Computed values

MoCaSrO5 (space group P2_1/c) | r²SCAN | mean atomic volume 14.0 Å³/atom
AuPd2Ni2 (space group I4/mmm) | r²SCAN | mean atomic volume 13.8 Å³/atom